Computed values

crystal	space group	system	functional	minimum optical phonon frequency ω_min at the Γ point (imaginary modes negative) [cm^-1]
W2MoO9	Cmmm, no. 65	-	PBE	-414.4
Mg4AgBi2Sb3	Pm, no. 6	-	PET-OMAD-S (machine-learned potential)	26.19
ZrTaN2	P-3m1, no. 164	-	PBEsol	148.9
In2GaN3	P-3m1, no. 164	-	PW91	86.93
Bi2Te2S	R-3m, no. 166	(0001) plane strained biaxially by +2.4%	PBEsol+D3(BJ)	47.20
rhombohedral dichromium trisulfide	-	-	r²SCAN	160.2
Hf3ZrN2	Amm2	-	PET-OMAD-S (machine-learned potential)	30.63
In2PSb	R3m, no. 160	-	SevenNet-l3i5 (machine-learned potential)	45.44
Pb4P	I4/mmm, no. 139	-	PET-MAD-S 1.6 (machine-learned potential)	-37.10
SrSn3	Pm-3m	-	r²SCAN	-65.60
ZnSnS2	Pm, no. 6	-	PBEsol	74.47
InGa3Se3S	P3m1	at 1 GPa	PBE+D3(BJ)	27.78
AlAsO4	I-4	-	LDA	149.5
beta-Bi2Pd	-	(001) plane strained biaxially by -1.2%	PBE+D3(BJ)	44.22
rutile SnO2	P42/mnm	-	PBEsol	103.3
SrSnTi2O6	P4/mmm	-	SevenNet-l3i5 (machine-learned potential)	-178.6